{"formula": "clinopyroxene ZnSiO3", "case": "P_Si center", "xc": "r2SCAN with HSE06 band edges", "FWHM at 300 K of the luminescence from hole capture by a centre of charge 0 [eV]": 0.76}